First-principles data

Y5Zn2Bi [I4/mcm, #140], In_Zn center, on 1 of 8 sublattice sites | r²SCAN | electronic DOS in a window of about ±0.4 eV centered on the Fermi energy 0.820 states/eV per atom
MnPt3(0001) [P63/mmc, #194], 9.0 Å thin film | HSEsol | electronic DOS in a window of about ±0.2 eV centered on the Fermi energy 0.522 states/eV per atom | near-EF spin polarization -8.46 % | largest atomic spin magnetic moment 4.431 μB